First-principles data

Crystal	Symmetry	Case	Theory	Remark	Length of each of the 3 shortest Hf–C contacts, counting neighbors of Hf and of its unrelaxed position [Å]	Longitudinal force constant between Hf and each of the 3 nearest C atoms neighboring it or its starting site [eV/Å²]	Length of each of the 3 shortest Hf–Si contacts, counting neighbors of Hf and of its unrelaxed position [Å]	Longitudinal force constant between Hf and each of the 3 nearest Si atoms neighboring it or its starting site [eV/Å²]	d(Hf–Si) for the 4th closest Si atom among the neighbours of Hf and of its initial site [Å]	Hf–Si bond-stretching force constant (4th closest Si atom among the neighbours of Hf and of its original site) [eV/Å²]
3C-silicon carbide	F-43m, no. 216	hafnium dopant on a carbon site, charge +2, Hf relaxed off the site, like an interstitial beside a vacancy	PBEsol	from a small supercell, whose images affect the defect strongly	2.15	10.8	2.36	17.5	3.00	1.5